Calculated properties

Pb₃MgS₄ [R-3m] | vdW-DF2 | mean atomic volume: 27 Å3/atom
ZrTaTi2V2Ru2 [P-4m2] | DFT-LDA | magnetic moment per atom: 0.0 μB/atom
AlNaSe₂ [P-3m1] | DD-r²SCANH | calculated direct gap E_g,dir: 3.744 eV
C6H8I4Hg2N2 [P-1] | r²SCAN+D4 | mean atomic volume: 18 Å3/atom
AlScY₆N₈ [P2/m] | hybrid DFT (HSE06) | calculated energy gap: 1.1 eV
HgZn₇Se₇Te [P3m1], under uniaxial strain of +2% in the [0001] direction, other dimensions fixed | Stillinger-Weber (force field) | strain energy per atom: 2.961 meV per atom | longitudinal stress in uniaxial tension (+) or compression (−): 1.990 GPa
γ-MoC [P-6m2], -0.75% biaxial strain in the (0001) plane | DFT (PBEsol) | calculated energy gap: 0.0 eV [expt.: unstrained MoC (NaCl type, Fm-3m): band gap = 0 eV (a metal, no gap)]
ReTa₄ [I4/m], at a pressure of 10 GPa | DFT (PBEsol) | mean atomic volume: 16 Å3/atom
CuCo₆Ti₅ [Immm] | MACE-MPA-0 (machine-learned potential) | mean atomic volume: 13 Å3/atom
Nb₂BaCu₂O₇ [I4/mmm] | DFT (r2SCAN) | formation energy: -2.4 eV atom⁻¹
Pt₃FeY₂Si₄ [P-4m2] | r²SCAN+rVV10 | mean atomic volume: 16 Å3/atom
InAuSb [I4mm] | DFT (PBEsol) (remark: without LO-TO splitting) | ω_max(Γ): 117 cm⁻¹
Al₂In₃P₄As [Imm2] | DFT (r2SCAN) | lattice parameter along the a axis: 4.068 angstrom | b: 4.079 angstrom | unit-cell edge length c: 28.86 angstrom | theoretical density: 4.142 g/cm³ | avg. NN distance r_NN: 2.462 angstrom
HgZn₅Te₆ [P1] | PET-OMAD-S (machine-learned potential) | Hill shear modulus: 22.55 GPa | isotropic Young's modulus in the Voigt–Reuss–Hill (VRH) scheme: 59.00 GPa | Poisson's ratio (Voigt–Reuss–Hill average): 0.308 | polycrystalline P-wave velocity: 3.442 km s⁻¹ | polycrystalline shear wave velocity: 1.812 km s⁻¹ | elastic Debye temperature θ_D: 203.5 K
Zn₈S₅Se₂Te [P3m1], +0.75% (0001) biaxial strain | DFT (PBEsol) | mean atomic volume: 21 Å3/atom
Al₄NiRu₃ [Cmmm] | DFT (r2SCAN) | lattice parameter along the a axis: 5.872 angstrom | b: 11.74 angstrom | unit-cell edge length c: 3.001 angstrom | theoretical density: 7.542 g/cm³ | avg. NN distance r_NN: 2.539 angstrom | shortest Ni–X distance (X in the first shell): 2.574 angstrom
Ag₄RhSc₅ [P4/mmm] | DFT (r2SCAN) | theoretical density: 6.547 g/cm³ | avg. NN distance r_NN: 2.908 angstrom | lattice parameter along the a axis: 3.355 angstrom | unit-cell edge length c: 17.11 angstrom | average Ag-site bond length (8 nearest neighbors): 2.950 angstrom
In₂Ca₃O₆ [I4/mmm] | DFT-LDA | mean atomic volume: 14 Å3/atom
Cd₂Ta₃ [I4/mmm] | TM | mean atomic volume: 19 Å3/atom
Pb3CdSSe3 [Imm2], +1% uniaxial strain along [100] | DFT (PBEsol) (remark: doubtful) | average electron effective mass: 0.17 m₀
PdNiV₆ [Pm-3] | SevenNet-l3i5 (machine-learned potential) | formation energy: -0.1 eV atom⁻¹
AuAgS₂ [C2/m] | r²SCAN-L | calculated energy gap: 0.0 eV
HfCo2Ga [P4/mmm] | SCAN+rVV10 (remark: doubtful: it includes the strain energy of another functional's geometry) | energy relative to the ordered Fm-3m structure: 167.8 meV per atom
GaPtTiLi [F-43m] | RPA@r²SCAN | formation energy: -0.8 eV atom⁻¹